Simulation summary

Within LAK on r2SCAN geometries, an O atom (bonded to 3 Ga; 3.67 Å from the defect) at an O vacancy holding one H (charge +1; as H on metal; the missing O was bonded to 1 In and 2 Ga; nearest metals Ga at 1.9 Å, Ga at 2.1 Å, In at 2.3 Å, Zn at 2.8 Å and Zn at 3.1 Å) in a-InGaZnO4 (remark: such values missed their lab check; a learned potential made the glass; includes a lasting rearrangement of the glass) is found to have a NQCC C_Q for ¹⁷O of 4.83 MHz.